Q: What does DFT-r2SCAN give for Cs2BaPb4 (Cmcm)?
A: The Ba 5d projected DOS at the Fermi level (states/eV per Ba atom) is 0.39, the Pb 6s projected DOS at the Fermi level (states/eV per Pb atom) is 0.020 and the Pb 6p projected DOS at the Fermi level (states/eV per Pb atom) is 0.26.